Calculated properties

crystal	system	method	remark	binding energy per atom against isolated adatoms (positive if bound) [eV]	energy to detach one atom as an isolated adatom [eV]	energy per atom relative to the bulk metal [eV]	binding energy per atom against free atoms (positive if bound) [eV]	energy to split into adsorbed clusters of 3 and 2 atoms [eV]
Rh_5 on α-Al₂O₃(0001) with 15.3 μ-OH per nm² (hydroxylated surface)	lowest-energy geometry found, no chemical reaction with the support	r²SCAN+rVV10	this method missed its lab check	2.01	2.89	2.67	3.12	3.90